Formula	Case	Method	Remark	Result
amorphous silicon nitride with excess silicon and 13 at.% incorporated H (SiN:H, simulated as Si₅₂N₅₆H₁₆)	reaction Si-N + HBr → Si-Br + H-N of one molecule with one Si-N bond, at one 1.82 Å bond picked as typical, with the attacked Si bonded to 3 N and 1 Si, and the leaving N to 3 Si at angles of 104° and 113° to the bond, before the molecule comes	r2SCAN+rVV10	the glass is a bond-switching model	Bader atomic charge Q of the attacked silicon centre 1.92 e; Bader charge on the leaving N atom -2.28 e
hydrogen-free a-SiOC containing 9 at.% carbon (Si₄₂C₁₀O₆₄ cell)	reaction Si-C + CH3OH → Si-OCH3 + H-C of one molecule with one Si-C bond, at one 1.94 Å bond picked for a low transition state, with the attacked Si bonded to 3 O and 1 C, and the leaving C to 4 Si at angles of 106°, 110° and 114° to the bond, in the product	r2SCAN+rVV10	the glass is a bond-switching model	Bader atomic charge Q of the attacked silicon centre 3.23 e; Bader charge on the leaving C atom -2.16 e; Bader effective charge of the O atom originating from the molecule -1.38 e; net atomic charge of the transferred H from Bader analysis 0.04 e
amorphous Hf2Si2O5N2	reaction Si-O + HCl → Si-Cl + H-O of one molecule with one Si-O bond, at one 1.58 Å bond picked for a low transition state, with the attacked Si bonded to 4 O, and the leaving O to 1 Si and 1 Hf at an angle of 139° to the bond, before the molecule comes	r2SCAN+rVV10	a learned potential made the glass	Bader atomic charge Q of the attacked silicon centre 3.24 e; Bader charge on the leaving O atom -1.50 e